Computed values

Compound & System & Theory & Remark & Surface energy [J/m2] \\
\hline
rhombohedral CdSnO₃(0001) & film 20.0 angstroms in thickness & PBE+D3 & doubtful: it includes the strain energy of another functional's geometry & 0.9 \\